We ran r2SCAN+rVV10 on adsorbed MoF6 on the clean p(2×2)-reconstructed Si0.5Ge0.5(100) surface with buckled dimers (non-dissociative adsorption, θ = 0.82 nm⁻²) (remark: partly dissociated, with a bond stretched by over 18%; the gap nearly closes, so it's sensitive to the cell and method; one random arrangement of the alloy) and found that its adsorbate net charge from Bader analysis is -1.55 e, its vacuum level shift upon adsorption is 0.95 eV and its absolute Hirshfeld spin moment of the adsorbate is 1.77 Bohr magnetons.
When Mo(HN(CH3)2)(N(CH3)2)3(NH) adsorbed on Mo/N-terminated β-Mo2N(001) is calculated with rev-vdW-DF2, the q_ads (Bader) is -1.06 e, the adsorption-induced work function change at a coverage of one adsorbate per 1.62 nm² is -1.41 eV and the highest harmonic wavenumber of the adsorbate is 3345 1/cm.
We ran r2SCAN+rVV10 on HF on clean Co(0001) (non-dissociative adsorption, θ = 1.19 nm⁻²) and found that its adsorbate net charge from Bader analysis is -0.05 e, its adsorbate-induced work function change is -0.03 eV and its absolute Hirshfeld spin moment of the adsorbate is 0.03 Bohr magnetons.
When BuOH adsorbed on bare W(110) (non-dissociative adsorption, θ = 0.88 nm⁻²) is calculated with r2SCAN+rVV10, the adsorbate net charge from Bader analysis is -0.04 e and the adsorbate-induced work function change is -1.10 eV.
We ran r2SCAN+rVV10 on CO adsorbate on a hydroxylated α-Al2O3(0001) surface with a bridging OH coverage of 15.3 per nm² (non-dissociative adsorption, θ = 0.73 nm⁻²) and found that its adsorbate net charge from Bader analysis is -0.02 e and its vacuum level shift upon adsorption is 0.06 eV.
When SiMe3(NH2) adsorbed on bare Cu(111) (non-dissociative adsorption, θ = 1.14 nm⁻²) is calculated with r2SCAN+rVV10, the adsorbate net charge from Bader analysis is 0.06 e and the adsorbate-induced work function change is -1.26 eV.
We ran r2SCAN+rVV10 on HBr adsorbed on the clean In0.5Ga0.5As(110) surface (non-dissociative adsorption, θ = 0.69 nm⁻²) (remark: the alloy is an ordered stand-in; at best metastable, as a reacted form is lower in r2SCAN+rVV10) and found that its adsorbate net charge from Bader analysis is 0.02 e and its vacuum level shift upon adsorption is -0.27 eV.
When adsorbed Co(CO)3(NO) on an unsupported MoS2 monolayer (non-dissociative adsorption, θ = 0.72 nm⁻²) is calculated with r2SCAN+rVV10, the adsorbate net charge from Bader analysis is -0.02 e and the vacuum level shift upon adsorption is -0.01 eV.
When W((CH3)3CN)2 adsorbed on Si-terminated tetragonal WSi2(112) is calculated with rev-vdW-DF2, the q_ads (Bader) is -1.20 e, the adsorption-induced work function change at a coverage of one adsorbate per 1.66 nm² is -0.84 eV and the highest harmonic wavenumber of the adsorbate is 3033 1/cm.
We ran rev-vdW-DF2 on MoBr adsorbed on the (110) facet of Mo5Si3 with Si as the terminating layer and found that its q_ads (Bader) is -0.29 e, its adsorption-induced work function change at a coverage of one adsorbate per 1.01 nm² is -0.38 eV and its highest harmonic wavenumber of the adsorbate is 214 1/cm.
When EtCOOH adsorbed on α-cristobalite SiO2(101) with 2.4 OSiMe3 and 2.4 OH per nm² (non-dissociative adsorption, θ = 0.61 nm⁻²) is calculated with r2SCAN+rVV10 (remark: distant slab atoms move, so it may depend on the cell's size; one of several forms of this termination; at best metastable, as a reacted form is lower in r2SCAN+rVV10), the adsorbate net charge from Bader analysis is -0.02 e and the vacuum level shift upon adsorption is -0.15 eV.
When AlCpCl adsorbed on Al/Ni-terminated NiAl(110) is calculated with rev-vdW-DF2, the q_ads (Bader) is 0.21 e, the adsorption-induced work function change at a coverage of one adsorbate per 0.94 nm² is -0.36 eV and the highest harmonic wavenumber of the adsorbate is 3137 1/cm.
We ran r2SCAN+rVV10 on Sn(NMe2)4 adsorbed on Si(100)-(2×1), with one OH and one H on each dimer, and every OH on the same side of the row (non-dissociative adsorption, θ = 0.85 nm⁻²) (remark: at best metastable, as a reacted form is lower in r2SCAN+rVV10) and found that its adsorbate net charge from Bader analysis is 0.14 e and its vacuum level shift upon adsorption is -0.77 eV.
We ran rev-vdW-DF2 on CH3CH adsorbed on Si-terminated CoSi2(111) and found that its q_ads (Bader) is -0.79 e, its adsorption-induced work function change at a coverage of one adsorbate per 1.12 nm² is -0.29 eV and its highest harmonic wavenumber of the adsorbate is 2982 1/cm.
When SiCH3 adsorbed on the Si-terminated (10-11) surface of hexagonal MoSi2 is calculated with rev-vdW-DF2, the q_ads (Bader) is 0.09 e, the adsorption-induced work function change at a coverage of one adsorbate per 1.07 nm² is -0.40 eV and the highest harmonic wavenumber of the adsorbate is 3029 1/cm.
When CCHCH2CCCH2CHC* on Rh(211) is calculated with rev-vdW-DF2, the q_ads (Bader) is -1.02 e, the adsorption-induced work function change at a coverage of one adsorbate per 1.07 nm² is -0.65 eV and the highest harmonic wavenumber of the adsorbate is 2971 1/cm.